formula, method, remark, ΔE_rxn (species adsorbed separately) [eV]
reaction Ru(C2H4)Cp(CO)2* → RuCp(CO)2* + C2H4* on Ru(10-15), r²SCAN+rVV10//rev-vdW-DF2, this method puts whole depositions too far uphill, -0.63